{"compound": "amorphous tin indium oxide (Sn0.72In0.28O1.86)", "method": "r2SCAN+rVV10", "remark": "a learned potential made the glass; this method failed its lab check; its conductivities tend to be low", "κ_AF at 100 K [W m-1 K-1]": 0.438, "κ_AF at 150 K [W m-1 K-1]": 0.585, "κ_AF at 200 K [W m-1 K-1]": 0.689, "κ_AF at 250 K [W m-1 K-1]": 0.762, "κ_AF at 400 K [W m-1 K-1]": 0.876, "κ_AF at 500 K [W m-1 K-1]": 0.911}
{"compound": "amorphous Si47Te53", "method": "r2SCAN+rVV10", "remark": "a learned potential made the glass", "mass density ρ_m [g cm⁻³]": 4.15}
{"compound": "amorphous Si0.167C0.833:H (22 at.% H, ρ = 2.106 g/cm³)", "method": "r2SCAN+rVV10", "remark": "a learned potential made the glass; this method failed its lab check; its conductivities tend to be low", "κ_AF at 600 K [W m-1 K-1]": 1.34}
{"compound": "amorphous In53Al25Sn22 oxide", "method": "r2SCAN meta-GGA", "remark": "a learned potential made the glass", "zero-frequency dielectric constant": 13.841}